Nb₂CuAl₃ (R-3m) / PET-OMat-S (machine-learned potential) / volume 15.3 Å³/atom
Mg₄YCu₂ (R-3m), neutral C at an interstitial site (Cᵢ), 28-atom simulation cell / HSE06 / density of states within about 0.4 eV of the Fermi level 0.312 states/eV per atom
Ti₄Co₇Ge₆ (Im-3m), neutral antisite Ti on the Co sublattice (Ti_{Co}) (4-fold site), 34-atom host supercell, chemical potentials taken from the elemental phases / PET-OMat-S (machine-learned potential) / formation energy 0.94 eV
TiZr2TaSe8 (C2/m), Br substituting for Se (site 1 of 4), 1 in 16 / r2SCAN+D3(BJ) / substitution energy -0.37 eV
BaLaCuO₄ (I4mm), Cu-site Cd (Cd_{Cu}), 1-in-5 replacement / r2SCAN+SOC / substitution energy 0.00 eV
LaIrPdGa2 (P4/nmm), (100) surface, 6.4 Å film / r2SCAN+SOC (remark: doubtful) / density of states within about 0.2 eV of the Fermi level 0.532 states/eV per atom
tetragonal GeP (I4mm) / r2SCAN+SOC / density of states within about 0.4 eV of the Fermi level 0.235 states/eV per atom
CaYAuSeTe₂ (Cmcm), Au-site Co (Co_{Au}), 1-in-6 replacement / r2SCAN (remark: doubtful: the run may have ended in a false, metastable or unconverged electronic or spin state) / substitution energy 0.37 eV
NaMg₇C₁₂ (P-1), distant pair / PET-OMat-S (machine-learned potential) / interaction energy of the pair (negative for attraction) 0.281 eV
sphalerite (ZnS), Zn-site Mg (Mg_{Zn}), 1-in-16 replacement / r2SCAN / lattice constant a 5.406 Å / mean distance from the doped site to its 4 nearest neighbours 2.421 Å / change in volume per atom 0.958 %
L21 ZrCu₂In / HSE06 (remark: doubtful: it includes the strain energy of another functional's geometry) / formation energy -0.30 eV/atom
TiTaC (P3m1) / optB88-vdW / density of states within about 0.2 eV of the Fermi level 0.970 states/eV per atom / mean Fermi velocity 2.692 10⁵ m/s